We ran B2GP-PLYP-D3(BJ)//ωB97X-D3(BJ) on the gas-phase dissociation GaMe(NH3) → Ga(NH3) + CH3 (remark: not checked against measurements) and found that its BDE(0 K) is 2.59 eV.
We ran r2SCAN+rVV10 on the reaction Si-H + H2 → Si-H + H2 of one molecule with one Si-H bond in amorphous SiN:H network in which H makes up 20% of the atoms (Si44N62H26 cell) (at one 1.47 Å bond picked as typical, with the attacked Si bonded to 1 H and 3 N, and the leaving H to 1 Si, with the molecule beside it, before it reacts) (remark: the glass is a bond-switching model) and found that its net Bader charge of the silicon atom under attack is 2.98 e, its partial charge (Bader) on the leaving H is -0.68 e, its QTAIM charge of the molecule's attacking H atom is -0.01 e and its transferred-H Bader charge is 0.00 e.
We ran r2SCAN+rVV10 on the band of the O-H stretch of hydrogen-bonded OH bonded to two Hf (one mode per cell) at the reacting site before the step OH* + CF3COOH → O2CCF3* + H2O on hydroxylated m-HfO2(-111) with 2.3 terminal and 2.3 bridging OH groups per nm² (cell area 1.3 nm²) (remark: not checked against measurements) and found that its infrared intensity per cell for polarization perpendicular to the surface is 38 km/mol.
We ran RPBE//rev-vdW-DF2 on the reaction Ru(acac)2* → Ru(CH3C(O)CC(CH3)O)(acac)* + H* on Ru/Si-terminated CsCl-type RuSi(110) (acac: acetylacetonate) and found that its activation barrier relative to the adsorbed reactant is 2.15 eV.
We ran PBEsol on yttrium iridium germanide (YIrGe2) in Immm (structure optimized with r2SCAN, axes chosen so that c > b > a) and found that its Fermi velocity averaged over the Fermi surface is 5.20 ×10⁵ m/s.
When Lu-substituted Ga0.75Sc0.25N in the layered hexagonal phase, kept flat, with Lu at 8.33% cation-site occupancy (zero pressure, one Ga32Sc12Lu4N48 SQS) is calculated with r2SCAN+rVV10 (remark: not checked against measurements), the energy difference from the wurtzite phase, E − E_wurtzite is 213.5 meV per formula unit.
When the gas-phase reaction Rh(hfac)3 + H2 → RhH(hfac)2 + Hhfac (hfac: hexafluoroacetylacetonato) is calculated with PBE0-D3(BJ), the transition-state imaginary wavenumber (magnitude) is 335 1/cm, the H-H distance of the breaking bond at the TS is 0.759 Å, the d(Rh-O) of the breaking bond in the transition state is 2.776 Å, the interatomic distance between oxygen and hydrogen in the transition state, for the bond that forms is 1.907 Å and the interatomic distance between rhodium and hydrogen in the transition state, for the bond that forms is 2.247 Å.
We ran CCSD(T)//ωB97X-D3(BJ) on Al(NCO)3 → Al(NCO)2 + NCO (gas phase) (remark: not checked against measurements) and found that its BDE(0 K) is 5.35 eV.
When intermetallic PtAl2 in Fm-3m is calculated with r²SCAN (remark: not checked against measurements), the Schottky defect formation energy per formula unit, non-interacting defects is 5.93 eV, the antisite pair formation energy (non-interacting defects) is 3.97 eV, the formation energy of an Pt Frenkel pair (isolated vacancy and interstitial) is 2.30 eV and the formation energy of an Al Frenkel pair (isolated vacancy and interstitial) is 2.57 eV.
We ran r2SCAN+rVV10 on one Co atom on free-standing pristine monolayer 1H-MoTe2 (at the transition state for passing through) and found that its sheet deformation energy is 3.16 eV.
When a Zn atom (bonded to 5 O at 1.98 to 2.34 Å) in amorphous In-Ga-Zn-O (In:Ga:Zn = 1:3:6) (melt-quench model no. 2, without defects) is calculated with r2SCAN with semicore states (remark: such values missed their lab check; a learned potential made the glass), the ⁶⁷Zn C_Q is -26.5 MHz.
When the etch step *Ge + *OH + HF(g) → *Ge-F + H2O(g) (HF turning OH into H2O; once the site has reacted with 1 HF) on clean rutile GeO2(110) surface (1.07 nm² surface cell) is calculated with ωB97M-V//r2SCAN+rVV10 (remark: not checked against measurements; a better way to the gas may need less; sensitive to the slab's thickness), the overall barrier including desorption (largest rise from any state to a later one) is 2.15 eV.